| compound | symmetry | system | method | CBM energy above the H⁺/H₂ level at pH 7 (DD-RSH-CAM) [eV] | DD-RSH-CAM driving force for water oxidation at pH 7 [eV] | limiting driving force for water splitting at pH 7 (DD-RSH-CAM) [eV] |
|---|---|---|---|---|---|---|
| Ba₃In₂O₆ (barium indium oxide) | I4/mmm | (001) facet, against: water | band alignment in DD-RSH-CAM (as a correction to r²SCAN) | 1.55 | 0.37 | 0.37 |